DFT results

LDA run on indium sulphide [R3̄m], +1.5% (0001) biaxial strain, out-of-plane dimension fixed finished: lowest ω_opt(Γ) (< 0 if imaginary) = -99.84 cm^-1
PBEsol run on CuAu-I-type Ga₂AsSb finished: lowest ω_opt(Γ) (< 0 if imaginary) = 57.19 cm^-1
r²SCAN run on Cd1 Hg1 S2 [P4̄m2], +2.25% [110]/[001] shear strain finished: lowest ω_opt(Γ) (< 0 if imaginary) = 30.66 cm^-1
LDA run on GaInAsSb [P3m1] finished: lowest ω_opt(Γ) (< 0 if imaginary) = 38.66 cm^-1
MACE-MPA-0 (machine-learned potential) run on Cu1 Nd1 O2 [I4₁/amd] finished: lowest ω_opt(Γ) (< 0 if imaginary) = -115.1 cm^-1
PET-OMat-S (machine-learned potential) run on TiSi2 [Fm-3m] finished: lowest ω_opt(Γ) (< 0 if imaginary) = 235.9 cm^-1
LDA run on As1 Bi1 Se2 Te1 [R3m], constrained to the BiSbSe₂Te lattice finished: lowest ω_opt(Γ) (< 0 if imaginary) = 31.08 cm^-1
PET-MAD-S 1.6 (machine-learned potential) run on K1 O2 Sc1 [R3̄m], ε_[11̄00] = +1.5%, uniaxial finished: lowest ω_opt(Γ) (< 0 if imaginary) = 119.4 cm^-1
PBEsol run on cesium hexafluoroantimonate [R3̄] finished: lowest ω_opt(Γ) (< 0 if imaginary) = 53.57 cm^-1
RPBE run on fluorite-type CoSi2 [Fm-3m], +1% biaxial strain in the (001) plane finished: lowest ω_opt(Γ) (< 0 if imaginary) = 307.2 cm^-1
PBE run on GeSc2S4 [I-4m2] finished: lowest ω_opt(Γ) (< 0 if imaginary) = -42.88 cm^-1
LDA run on epsilon-indium monoselenide [P6̄m2], -1.6% biaxial strain parallel to (0001) finished: lowest ω_opt(Γ) (< 0 if imaginary) = 16.92 cm^-1
PET-OMAD-S (machine-learned potential) run on TaSbO5 [Cmmm] finished: lowest ω_opt(Γ) (< 0 if imaginary) = -155.8 cm^-1
PBE run on S4 Sn1 Ti1, nanosheet, biaxial strain ε∥ = -1.5% finished: lowest ω_opt(Γ) (< 0 if imaginary) = -128.2 cm^-1
PET-OMat-S (machine-learned potential) run on Cu4GaTaO8 [I-4m2] finished: lowest ω_opt(Γ) (< 0 if imaginary) = 84.63 cm^-1
LDA run on zinc telluride [P6₄22], +0.75% biaxial strain parallel to (0001) finished: lowest ω_opt(Γ) (< 0 if imaginary) = 40.71 cm^-1